Relaxed structures from a DFT study of Cd on Sc's site in ScAl7N8 (Cm)

They can include metastable forms and reference structures, such as a clean host or a free molecule. Learned potentials proposed many of the starting structures, and made any amorphous part.

A periodic cell (Al28CdN32Sc3, net moment 1 μB), relaxed in DD-RSH-CAM:
64
Lattice="-5.0116 6.3218 5.4805 5.0116 6.3218 -5.4805 -5.0257 6.3218 -5.484" pbc="T T T"
Al 0.019 11.034 -8.216
N -0.631 9.468 -7.409
Al -2.51 9.478 -7.336
Al -2.447 12.636 -7.301
N -0.529 12.634 -7.296
Al -2.533 15.802 -7.33
N -2.796 6.339 -5.478
Al -0.005 6.319 -5.458
N 1.945 6.318 -5.468
Al -4.956 9.508 -5.507
N -3.029 9.477 -5.47
Sc -0.008 9.493 -5.488
N 2.055 9.474 -5.485
N -2.961 12.645 -5.477
N -3.035 15.815 -5.469
Al -4.998 15.815 -5.445
N -0.551 7.829 -4.485
Al -2.433 7.891 -4.533
Al 2.466 7.892 -4.543
N -5.602 10.951 -4.512
Al -2.463 11.081 -4.536
N -0.584 11.151 -4.5
Al -2.465 14.216 -4.539
N -5.604 14.306 -4.504
N -5.661 8.103 -4.424
N -5.647 17.241 -4.443
N -3.079 4.724 -2.726
Al 0.034 4.765 -2.737
N 1.933 4.754 -2.715
Al -4.96 7.894 -2.679
N -3.071 7.906 -2.726
Al 0.024 7.886 -2.72
N 1.929 7.878 -2.716
Al -4.985 11.028 -2.75
N -3.087 11.038 -2.733
Al 0.02 11.093 -2.733
Al -4.989 14.243 -2.744
N -3.088 14.245 -2.734
N -5.654 9.466 -1.955
N -0.677 12.66 -2.023
N -0.624 6.32 -1.926
N -5.525 12.631 -1.85
Al -2.438 3.156 -1.832
N -0.522 3.161 -1.833
Al -2.506 6.309 -1.841
Al -2.437 9.485 -1.822
N -0.525 9.489 -1.817
Al -7.437 12.649 -1.837
Al -2.525 12.645 -1.844
Cd -9.949 12.58 -0.061
Al -4.982 6.32 0.036
N -3.025 6.312 0.017
Sc -0.002 6.321 0.002
Sc -5.022 9.489 -0.013
N -2.962 9.475 -0.006
Al -2.463 4.714 0.944
Al -2.46 7.917 0.94
Al -7.462 11.082 0.949
Al -2.467 11.053 0.942
N -5.592 7.824 0.964
N -5.58 11.142 0.991
Al -4.986 7.879 2.735
N -3.073 7.888 2.749
N -3.075 4.757 2.755

A periodic cell (Al28CdN32Sc3, charge -3), relaxed in DD-RSH-CAM:
64
Lattice="-5.0116 6.3218 5.4805 5.0116 6.3218 -5.4805 -5.0257 6.3218 -5.484" pbc="T T T"
Al 0.015 11.065 -8.26
N -0.624 9.479 -7.427
Al -2.5 9.478 -7.329
Al -2.433 12.645 -7.282
N -0.522 12.644 -7.276
Al -0.201 6.313 -5.452
N 1.842 6.322 -5.467
Cd -4.857 6.362 -5.476
N -3.003 9.492 -5.466
Sc -0.026 9.499 -5.487
N 2.017 9.496 -5.51
Sc -5.008 12.641 -5.473
N -2.942 12.646 -5.458
N -3.016 15.805 -5.462
Al -4.986 9.379 -5.444
Al -4.993 15.892 -5.45
Al -2.466 7.832 -4.579
N -5.587 10.951 -4.552
N -5.584 14.336 -4.553
Al 2.455 7.898 -4.535
Al -2.439 11.076 -4.523
N -0.562 11.16 -4.488
Al -2.438 14.214 -4.522
N -0.519 7.913 -4.414
N -5.784 8.094 -4.402
N -5.732 17.234 -4.438
Al -5.002 7.907 -2.774
Al -4.98 11.02 -2.791
Al -4.976 14.268 -2.793
N -3.066 4.731 -2.731
Al 0.048 4.732 -2.68
N 1.937 4.766 -2.673
N -3.069 7.914 -2.724
Al 0.031 7.904 -2.688
N 1.918 7.878 -2.663
N -3.088 11.011 -2.743
Al 0.021 11.122 -2.689
N -3.085 14.276 -2.742
N -5.452 12.646 -2.019
N -0.77 12.637 -2.035
Al -2.509 6.322 -1.853
N -0.627 6.317 -1.911
N -5.636 9.494 -1.927
Al -7.398 12.642 -1.862
N -0.526 3.141 -1.796
Al -2.436 3.164 -1.826
Al -7.514 9.488 -1.846
Al -2.433 9.48 -1.831
N -0.524 9.502 -1.802
Al -2.587 12.643 -1.825
N -7.128 12.614 -0.064
Al -4.968 6.321 0.048
N -3.014 6.321 0.012
Sc -5.006 9.456 0
N -2.965 9.475 -0.025
Al -2.442 4.698 0.923
Al -2.436 7.939 0.923
Al -7.428 11.096 0.924
Al -2.525 11.079 0.937
N -5.572 7.804 0.998
N -5.504 11.032 1.076
N -3.058 4.746 2.725
N -3.05 7.897 2.721
Al -4.984 7.837 2.807

A periodic cell (Al28CdN32Sc3, charge +3, net moment 2 μB), relaxed in DD-RSH-CAM:
64
Lattice="-5.0116 6.3218 5.4805 5.0116 6.3218 -5.4805 -5.0257 6.3218 -5.484" pbc="T T T"
N -0.885 11.986 -9.605
N -0.893 13.254 -9.595
Al 0.066 11.15 -8.027
N -0.623 9.543 -7.495
Al -2.492 9.483 -7.384
Al -2.466 12.645 -7.227
N -0.524 12.644 -7.09
Al -4.823 9.714 -5.676
Al -4.827 15.587 -5.672
N 2.087 9.412 -5.464
N -3.002 9.464 -5.493
Sc -0.009 9.497 -5.526
N -3.004 15.83 -5.494
N -3.025 12.647 -5.434
N -0.523 7.846 -4.501
Al 2.236 7.813 -4.528
Al -2.401 7.902 -4.522
N -5.592 10.873 -4.538
Al -2.446 11.099 -4.52
N -0.574 11.124 -4.511
Al -2.447 14.196 -4.521
N -5.593 14.422 -4.537
Al -4.954 10.999 -2.785
Al 0.026 11.078 -2.774
Al -4.954 14.292 -2.784
N -3.087 4.745 -2.729
Al 0.012 4.79 -2.738
N 1.905 4.775 -2.683
N -3.087 7.902 -2.731
Al 0.011 7.86 -2.734
N 1.905 7.873 -2.682
N -3.079 11.028 -2.743
N -3.079 14.265 -2.743
Al -4.944 7.815 -2.542
N -0.72 12.648 -2.092
N -5.635 9.423 -2.019
N -5.506 12.645 -1.957
N -0.528 3.164 -1.854
N -0.625 6.324 -1.901
Al -7.504 9.487 -1.903
N -0.529 9.487 -1.852
Al -7.372 12.646 -1.917
Al -2.57 12.646 -1.864
Al -2.439 3.136 -1.825
Al -2.49 6.323 -1.818
Al -2.44 9.512 -1.825
Cd -9.667 12.667 -0.39
Al -5.131 12.645 -0.055
N -3.212 12.644 -0.057
N -2.966 6.324 0.049
Sc -5.022 9.478 -0.047
N -2.926 9.557 0.015
N -7.651 12.647 -0.014
Al -4.931 6.325 0.144
Sc -0.068 6.326 0.052
Al -2.456 4.677 0.94
Al -2.457 7.972 0.94
N -5.586 7.849 0.966
Al -7.417 11.07 0.959
N -5.541 11.126 0.979
Al -2.759 11.155 0.951
N -3.066 4.753 2.739
Al -4.987 7.895 2.703
N -3.066 7.895 2.738

A periodic cell (Al28CdN32Sc3, charge +3), relaxed in DD-RSH-CAM with forces of up to 0.12 eV/Å left:
64
Lattice="-5.0116 6.3218 5.4805 5.0116 6.3218 -5.4805 -5.0257 6.3218 -5.484" pbc="T T T"
N -0.998 12.012 -9.515
N -0.999 13.278 -9.514
Al 0.056 11.165 -8.032
N -0.612 9.542 -7.49
Al -2.477 9.484 -7.39
Al -2.457 12.645 -7.21
N -0.515 12.645 -7.058
Al -4.81 9.743 -5.693
Al -4.81 15.549 -5.692
N 2.094 9.422 -5.474
N -2.998 9.466 -5.497
Sc -0.002 9.494 -5.523
N -2.999 15.825 -5.497
N -3.035 12.645 -5.429
Al 2.28 7.804 -4.565
N -0.538 7.839 -4.512
Al -2.408 7.898 -4.526
N -5.587 10.869 -4.535
Al -2.439 11.099 -4.52
N -0.569 11.123 -4.497
Al -2.44 14.192 -4.521
N -5.587 14.423 -4.535
Al 0.026 4.797 -2.758
Al 0.026 7.85 -2.757
Al -4.953 10.998 -2.78
Al 0.032 11.073 -2.765
Al -4.952 14.293 -2.78
N -3.089 4.744 -2.739
N 1.929 4.78 -2.696
N -3.089 7.903 -2.74
N 1.929 7.867 -2.695
N -3.074 11.029 -2.749
N -3.074 14.262 -2.749
Al -4.957 7.804 -2.551
N -0.712 12.646 -2.059
N -5.624 9.427 -2.009
N -5.517 12.646 -1.961
N -0.52 3.173 -1.862
N -0.616 6.324 -1.909
Al -7.488 9.485 -1.909
N -0.52 9.474 -1.862
Al -7.384 12.645 -1.925
Al -2.574 12.646 -1.868
Al -2.44 3.142 -1.833
Al -2.49 6.324 -1.832
Al -2.44 9.505 -1.834
Cd -9.715 12.656 -0.328
Al -5.121 12.646 -0.067
N -3.224 12.646 -0.082
N -2.953 6.324 0.043
Sc -5.014 9.476 -0.042
N -2.918 9.548 0.006
N -7.694 12.646 -0.022
Sc -0.08 6.324 0.053
Al -4.92 6.324 0.157
Al -2.449 4.679 0.939
Al -2.45 7.969 0.939
Al -2.73 11.166 0.914
N -5.581 7.847 0.982
Al -7.421 11.071 0.954
N -5.551 11.132 0.968
N -3.065 4.748 2.738
Al -4.98 7.897 2.714
N -3.066 7.899 2.738

A periodic cell (Al28CdN32Sc3, charge +2, net moment 1 μB), relaxed in DD-RSH-CAM with forces of up to 0.34 eV/Å left:
64
Lattice="-5.0116 6.3218 5.4805 5.0116 6.3218 -5.4805 -5.0257 6.3218 -5.484" pbc="T T T"
N -0.924 11.942 -9.555
N -0.925 13.349 -9.554
Al 0.039 11.18 -8.07
N -0.619 9.544 -7.487
Al -2.489 9.49 -7.38
Al -2.45 12.646 -7.24
N -0.517 12.645 -7.063
Al -4.836 9.713 -5.68
Al -4.836 15.58 -5.679
N 2.111 9.409 -5.46
N -3.019 9.466 -5.492
Sc 0.02 9.483 -5.526
N -3.019 15.826 -5.492
N -3.018 12.646 -5.438
N -0.558 7.844 -4.511
Al 2.369 7.778 -4.535
Al -2.424 7.891 -4.528
N -5.585 10.883 -4.539
Al -2.441 11.095 -4.525
N -0.566 11.113 -4.507
Al -2.441 14.197 -4.525
N -5.585 14.409 -4.539
Al 0.018 4.79 -2.759
Al 0.018 7.858 -2.759
Al -4.959 11 -2.778
Al 0.028 11.079 -2.767
Al -4.959 14.292 -2.778
N -3.088 4.743 -2.728
N 1.899 4.772 -2.683
N -3.088 7.905 -2.729
N 1.899 7.876 -2.683
N -3.08 11.027 -2.748
N -3.08 14.265 -2.748
Al -4.973 7.789 -2.59
N -0.714 12.646 -2.09
N -5.63 9.426 -2.007
N -5.52 12.646 -1.955
N -0.53 3.165 -1.859
N -0.625 6.324 -1.912
Al -7.501 9.479 -1.9
N -0.529 9.483 -1.859
Al -7.392 12.646 -1.908
Al -2.569 12.646 -1.862
Al -2.444 3.144 -1.828
Al -2.497 6.324 -1.828
Al -2.443 9.504 -1.828
Cd -9.754 12.649 -0.31
N -3.223 12.646 -0.067
N -2.961 6.324 0.048
Sc -0.059 6.324 0.038
Sc -4.992 9.487 -0.046
N -2.901 9.56 0.02
N -7.7 12.646 -0.03
Al -5.118 12.646 -0.049
Al -4.931 6.324 0.148
Al -2.449 4.678 0.941
Al -2.449 7.969 0.941
Al -2.642 11.191 0.945
N -5.578 7.857 0.974
Al -7.436 11.079 0.952
N -5.57 11.126 0.97
N -3.066 4.748 2.739
Al -4.984 7.891 2.713
N -3.066 7.9 2.738
